First-principles data

compound; case; functional; shortest bond from adsorbate O to surface Hf [Å]; largest change in N-N bond length on adsorption [Å]; largest change in N-O bond length on adsorption [Å]
N2O on the hydroxylated (001) facet of monoclinic-phase HfO2 bearing 7.6 bridging OH nm⁻²; molecular adsorption, coverage 0.95 nm⁻²; r²SCAN+rVV10; 2.59; -0.007; 0.007